Relaxed structures from a DFT study of the step O-HfCl3* + H2Se → O-HfCl2(SeH)* + HCl (earlier: HfCl4 binds at O-H and loses Cl as HCl) on α-cristobalite SiO2(101) with 4.9 single silanols per nm²

They can include metastable forms, forms that only their symmetry keeps from distorting, and reference structures, such as a clean host or a free molecule. Many lattices were held, and may come from another functional. Learned potentials proposed many of the starting structures, and made any amorphous part.

A slab (2 Cl, 16 H, 1 Hf, 64 O, 1 Se and 32 Si atoms), relaxed in r2SCAN+rVV10 with the first 40 atoms held:
116
Lattice="12.8567 0 0 -2.0524 12.6918 0 0 0 21" pbc="T T F"
H 7.08 2.814 4.75
H 3.353 5.987 4.75
H -0.375 9.16 4.75
H 8.755 12.333 4.75
H 1.73 0.184 5.224
H 10.859 3.357 5.224
H 7.132 6.53 5.224
H 3.405 9.703 5.224
O 5.86 1.102 6.082
Si 6.589 2.542 6.105
O 2.133 4.275 6.082
Si 2.862 5.715 6.105
O 11.262 7.448 6.082
Si -0.866 8.888 6.105
O 7.535 10.621 6.082
Si 8.264 12.061 6.105
O 9.267 0.518 6.524
O 5.539 3.691 6.524
O 1.812 6.864 6.524
O 10.941 10.037 6.524
Si 2.254 0.295 6.593
O 0 2.816 6.648
Si 11.383 3.467 6.593
O 9.129 5.989 6.648
Si 7.656 6.64 6.593
O 5.402 9.162 6.648
Si 3.929 9.813 6.593
O 1.675 12.335 6.648
O 2.383 1.84 7.04
O 11.512 5.013 7.04
O 7.785 8.186 7.04
O 4.058 11.358 7.04
Si 5.232 0.017 7.095
Si 1.505 3.19 7.095
Si 10.634 6.363 7.095
Si 6.907 9.536 7.095
O 7.806 2.577 7.164
O 4.078 5.75 7.164
O 0.351 8.923 7.164
O 9.481 12.096 7.164
Si 9.106 1.719 7.607
O 10.409 2.673 7.618
Si 5.378 4.895 7.607
O 6.683 5.848 7.616
Si 1.645 8.062 7.596
O 2.953 9.016 7.619
Si 10.784 11.238 7.605
O -0.773 12.198 7.614
O 5.229 0.654 8.582
O 1.526 3.839 8.567
O 10.646 7.003 8.575
O 6.961 10.169 8.577
O 8.911 1.153 9.114
O 5.186 4.359 9.121
O 1.4 7.455 9.071
O 10.625 10.659 9.103
Si 4.56 0.42 10.03
O 0.054 2.17 9.967
Si 0.84 3.586 10
O 9.223 5.324 10.006
Si 9.989 6.756 10.025
O 5.495 8.481 9.95
Si 6.302 9.884 10.016
O 1.725 11.694 10.018
O -0.183 4.79 10.327
O 5.261 11.088 10.335
O 3.576 1.636 10.407
O 8.964 7.956 10.367
Si 1.907 7.651 10.592
Si 11.085 10.882 10.644
Si 9.395 1.35 10.652
Si 5.654 4.56 10.662
O 3.383 7.015 10.758
O 10.867 0.748 10.893
O 7.125 3.943 10.891
O 2.055 9.218 10.948
O -0.308 10.26 10.934
O -1.65 12.454 10.997
O 5.758 0.399 11.133
Si 12.419 1.133 11.122
O 9.474 2.906 11.065
O 1.997 3.611 11.123
O 5.759 6.118 11.097
O 11.16 6.787 11.139
Si 4.895 7.481 11.076
Si 1.253 10.608 11.134
Si 8.672 4.307 11.151
O 7.425 9.898 11.171
Si 5.028 12.233 11.437
Si 3.324 2.784 11.537
Si -0.397 5.897 11.495
Si 8.784 9.074 11.538
O 8.347 0.521 11.592
O 4.605 3.77 11.602
O 0.891 6.878 11.584
O 10.007 10.129 11.573
O 5.028 8.349 12.45
O -0.208 1.83 12.576
O 8.86 5.005 12.609
O 1.654 11.205 12.583
O -0.749 5.164 12.903
H 5.049 10.534 12.928
O 4.665 11.429 12.864
H 0.674 1.737 12.964
O 2.959 2.148 12.976
H 9.763 5.041 12.956
H 8.439 7.455 13.041
O 8.672 8.388 12.992
H -0.385 4.284 13.058
H 4.612 8.068 13.272
H 3.698 1.886 13.562
H 6.649 1.369 13.73
Hf 2.73 11.498 14.157
Se 5.604 1.212 14.75
Cl 3.686 9.543 15.078
Cl 1.033 11.821 15.712

A slab (2 Cl, 16 H, 1 Hf, 64 O, 1 Se and 32 Si atoms), relaxed in rev-vdW-DF2 with the first 40 atoms held:
116
Lattice="12.8567 0 0 -2.0524 12.6918 0 0 0 21" pbc="T T F"
H 7.08 2.814 4.75
H 3.353 5.987 4.75
H -0.375 9.16 4.75
H 8.755 12.333 4.75
H 1.73 0.184 5.224
H 10.859 3.357 5.224
H 7.132 6.53 5.224
H 3.405 9.703 5.224
O 5.86 1.102 6.082
Si 6.589 2.542 6.105
O 2.133 4.275 6.082
Si 2.862 5.715 6.105
O 11.262 7.448 6.082
Si -0.866 8.888 6.105
O 7.535 10.621 6.082
Si 8.264 12.061 6.105
O 9.267 0.518 6.524
O 5.539 3.691 6.524
O 1.812 6.864 6.524
O 10.941 10.037 6.524
Si 2.254 0.295 6.593
O 0 2.816 6.648
Si 11.383 3.467 6.593
O 9.129 5.989 6.648
Si 7.656 6.64 6.593
O 5.402 9.162 6.648
Si 3.929 9.813 6.593
O 1.675 12.335 6.648
O 2.383 1.84 7.04
O 11.512 5.013 7.04
O 7.785 8.186 7.04
O 4.058 11.358 7.04
Si 5.232 0.017 7.095
Si 1.505 3.19 7.095
Si 10.634 6.363 7.095
Si 6.907 9.536 7.095
O 7.806 2.577 7.164
O 4.078 5.75 7.164
O 0.351 8.923 7.164
O 9.481 12.096 7.164
Si 9.107 1.714 7.629
O 10.418 2.675 7.649
Si 5.379 4.89 7.628
O 6.692 5.848 7.647
Si 1.646 8.057 7.618
Si 10.784 11.233 7.626
O -0.764 12.197 7.646
O 2.962 9.017 7.65
O 5.232 0.661 8.596
O 1.53 3.847 8.579
O 10.649 7.016 8.585
O 6.967 10.178 8.59
O 8.902 1.135 9.144
O 5.174 4.34 9.149
O 1.386 7.438 9.1
O 10.602 10.644 9.131
O 0.064 2.149 9.99
Si 0.837 3.587 10.02
O 9.228 5.31 10.023
Si 9.984 6.761 10.043
O 5.498 8.467 9.969
Si 6.298 9.888 10.035
O 1.731 11.674 10.038
Si 4.555 0.419 10.053
O -0.214 4.786 10.344
O 5.233 11.091 10.345
O 3.545 1.633 10.427
O 8.934 7.956 10.385
Si 1.92 7.622 10.628
Si 9.411 1.325 10.688
Si 5.668 4.533 10.697
Si 11.094 10.854 10.679
O 3.399 6.955 10.776
O 10.886 0.691 10.92
O 7.142 3.886 10.912
O -0.298 10.191 10.938
O 2.104 9.196 10.994
O -1.597 12.432 11.047
O 9.528 2.89 11.108
O 5.807 6.1 11.14
Si 4.91 7.458 11.11
O 5.748 0.421 11.18
Si 12.441 1.108 11.164
O 1.992 3.638 11.164
Si 8.691 4.287 11.186
O 11.155 6.815 11.175
O 7.414 9.924 11.215
Si 1.263 10.58 11.165
Si -0.413 5.889 11.535
Si 5.016 12.226 11.48
O 8.355 0.508 11.65
Si 3.312 2.779 11.581
O 0.901 6.856 11.642
Si 8.767 9.066 11.585
O 10.012 10.114 11.635
O 4.616 3.753 11.662
O 5.027 8.34 12.493
O -0.2 1.821 12.628
O 1.631 11.187 12.632
O 8.866 4.998 12.654
O -0.795 5.143 12.945
H 5.028 10.489 12.95
O 4.647 11.4 12.909
H 0.693 1.728 13.021
O 2.93 2.133 13.027
H 9.779 5.017 13.01
O 8.63 8.364 13.043
H -0.431 4.249 13.095
H 8.449 7.408 13.075
H 4.619 8.038 13.325
H 3.676 1.861 13.622
H 6.62 1.344 13.814
Hf 2.7 11.45 14.228
Se 5.562 1.173 14.845
Cl 3.674 9.493 15.148
Cl 0.996 11.758 15.786

A slab (2 Cl, 16 H, 1 Hf, 64 O, 1 Se and 32 Si atoms), relaxed in PBEsol with the first 40 atoms held:
116
Lattice="12.8567 0 0 -2.0524 12.6918 0 0 0 21" pbc="T T F"
H 7.08 2.814 4.75
H 3.353 5.987 4.75
H -0.375 9.16 4.75
H 8.755 12.333 4.75
H 1.73 0.184 5.224
H 10.859 3.357 5.224
H 7.132 6.53 5.224
H 3.405 9.703 5.224
O 5.86 1.102 6.082
Si 6.589 2.542 6.105
O 2.133 4.275 6.082
Si 2.862 5.715 6.105
O 11.262 7.448 6.082
Si -0.866 8.888 6.105
O 7.535 10.621 6.082
Si 8.264 12.061 6.105
O 9.267 0.518 6.524
O 5.539 3.691 6.524
O 1.812 6.864 6.524
O 10.941 10.037 6.524
Si 2.254 0.295 6.593
O 0 2.816 6.648
Si 11.383 3.467 6.593
O 9.129 5.989 6.648
Si 7.656 6.64 6.593
O 5.402 9.162 6.648
Si 3.929 9.813 6.593
O 1.675 12.335 6.648
O 2.383 1.84 7.04
O 11.512 5.013 7.04
O 7.785 8.186 7.04
O 4.058 11.358 7.04
Si 5.232 0.017 7.095
Si 1.505 3.19 7.095
Si 10.634 6.363 7.095
Si 6.907 9.536 7.095
O 7.806 2.577 7.164
O 4.078 5.75 7.164
O 0.351 8.923 7.164
O 9.481 12.096 7.164
Si 9.109 1.717 7.625
O 10.416 2.675 7.637
Si 5.382 4.895 7.626
O 6.691 5.849 7.634
Si 1.646 8.059 7.612
O 2.958 9.017 7.639
Si 10.785 11.236 7.62
O -0.765 12.197 7.634
O 5.222 0.638 8.601
O 1.533 3.837 8.577
O 10.654 7.005 8.583
O 6.967 10.165 8.59
O 8.918 1.159 9.148
O 1.388 7.45 9.094
O 10.611 10.674 9.134
O 5.198 4.386 9.162
O 0.06 2.148 9.982
Si 0.838 3.578 10.013
O 9.21 5.317 10.01
Si 9.982 6.754 10.033
O 5.468 8.482 9.96
Si 6.297 9.881 10.033
Si 4.558 0.418 10.065
O 1.707 11.693 10.082
O -0.209 4.778 10.324
O 5.256 11.099 10.342
O 3.578 1.652 10.433
O 8.95 7.96 10.363
Si 1.884 7.638 10.629
Si 9.387 1.358 10.702
Si 5.646 4.595 10.721
Si 11.062 10.883 10.689
O 3.366 7.001 10.806
O 10.866 0.763 10.977
O 7.118 3.98 10.991
O 2.039 9.207 11.003
O -0.332 10.24 10.98
O 9.463 2.917 11.128
Si 4.869 7.515 11.126
O -1.654 12.453 11.08
O 5.756 0.41 11.178
Si 12.427 1.15 11.184
O 1.988 3.631 11.154
Si 8.68 4.338 11.208
O 5.75 6.153 11.185
O 11.146 6.796 11.166
O 7.406 9.891 11.214
Si 1.23 10.6 11.197
Si -0.424 5.869 11.516
Si 5.021 12.218 11.481
Si 3.315 2.793 11.578
O 0.873 6.849 11.631
Si 8.765 9.047 11.572
O 9.984 10.121 11.623
O 8.342 0.517 11.65
O 4.594 3.791 11.659
O 4.984 8.446 12.472
O -0.165 1.892 12.622
O 8.946 5.07 12.649
O 1.621 11.168 12.67
O -0.818 5.102 12.909
H 9.885 5.064 12.943
H 4.972 10.424 12.857
O 4.652 11.368 12.891
H 0.757 1.834 12.962
O 2.918 2.153 13.018
H -0.492 4.184 13.012
H 8.579 7.346 13.022
O 8.632 8.322 13.013
H 4.563 8.204 13.323
H 3.656 1.826 13.605
H 6.515 1.34 13.764
Hf 2.74 11.395 14.221
Se 5.488 1.137 14.816
Cl 3.736 9.432 15.097
Cl 1.119 11.629 15.857

A slab (2 Cl, 16 H, 1 Hf, 64 O, 1 Se and 32 Si atoms), relaxed in HSE06-D3(BJ) with the first 40 atoms held:
116
Lattice="12.8567 0 0 -2.0524 12.6918 0 0 0 21" pbc="T T F"
H 7.08 2.814 4.75
H 3.353 5.987 4.75
H -0.375 9.16 4.75
H 8.755 12.333 4.75
H 1.73 0.184 5.224
H 10.859 3.357 5.224
H 7.132 6.53 5.224
H 3.405 9.703 5.224
O 5.86 1.102 6.082
Si 6.589 2.542 6.105
O 2.133 4.275 6.082
Si 2.862 5.715 6.105
O 11.262 7.448 6.082
Si -0.866 8.888 6.105
O 7.535 10.621 6.082
Si 8.264 12.061 6.105
O 9.267 0.518 6.524
O 5.539 3.691 6.524
O 1.812 6.864 6.524
O 10.941 10.037 6.524
Si 2.254 0.295 6.593
O 0 2.816 6.648
Si 11.383 3.467 6.593
O 9.129 5.989 6.648
Si 7.656 6.64 6.593
O 5.402 9.162 6.648
Si 3.929 9.813 6.593
O 1.675 12.335 6.648
O 2.383 1.84 7.04
O 11.512 5.013 7.04
O 7.785 8.186 7.04
O 4.058 11.358 7.04
Si 5.232 0.017 7.095
Si 1.505 3.19 7.095
Si 10.634 6.363 7.095
Si 6.907 9.536 7.095
O 7.806 2.577 7.164
O 4.078 5.75 7.164
O 0.351 8.923 7.164
O 9.481 12.096 7.164
Si 9.104 1.72 7.602
O 10.405 2.671 7.607
Si 5.376 4.895 7.599
O 6.679 5.845 7.606
Si 1.646 8.064 7.591
O 2.949 9.016 7.608
Si 10.782 11.239 7.6
O -0.777 12.195 7.603
O 5.234 0.647 8.58
O 1.519 3.825 8.568
O 10.637 6.996 8.574
O 6.962 10.153 8.579
O 8.903 1.153 9.103
O 5.175 4.345 9.101
O 1.419 7.459 9.065
O 10.624 10.667 9.098
Si 4.584 0.393 10.028
O 0.092 2.148 9.994
Si 0.87 3.564 10.013
O 9.273 5.3 10.024
Si 10.017 6.737 10.034
O 5.537 8.456 9.968
Si 6.331 9.859 10.023
O 1.764 11.666 10.003
O 3.593 1.585 10.435
O -0.152 4.755 10.37
O 8.983 7.912 10.415
O 5.292 11.054 10.356
Si 9.396 1.337 10.633
Si 5.666 4.529 10.63
Si 1.929 7.648 10.581
Si 11.096 10.875 10.633
O 3.406 7.028 10.742
O 10.871 0.742 10.84
O 7.143 3.928 10.815
O -0.291 10.271 10.898
O 2.056 9.208 10.952
O -1.665 12.435 11.016
O 5.789 0.367 11.115
Si 12.411 1.114 11.122
O 9.472 2.883 11.061
O 2.05 3.589 11.105
Si 8.676 4.283 11.137
O 5.759 6.078 11.069
O 11.211 6.781 11.114
Si 4.921 7.45 11.073
Si 1.265 10.599 11.117
O 7.466 9.876 11.16
Si 5.052 12.209 11.437
Si 3.357 2.754 11.54
Si -0.361 5.892 11.502
O 8.367 0.499 11.579
O 4.649 3.72 11.581
O 0.931 6.863 11.572
Si 8.814 9.058 11.552
O 10.047 10.093 11.563
O 5.079 8.265 12.469
O -0.266 1.793 12.589
O 8.806 4.957 12.608
O 1.654 11.195 12.567
O -0.715 5.207 12.929
O 4.677 11.43 12.872
H 0.587 1.666 13.017
O 2.994 2.151 12.989
H 9.69 5.01 12.986
O 8.705 8.43 13.03
H 5.105 10.567 12.986
H -0.355 4.336 13.112
H 8.331 7.552 13.126
H 4.603 8.008 13.262
H 3.725 1.894 13.58
H 6.633 1.321 13.799
Hf 2.709 11.457 14.147
Se 5.574 1.154 14.8
Cl 3.668 9.494 15.037
Cl 1 11.733 15.687
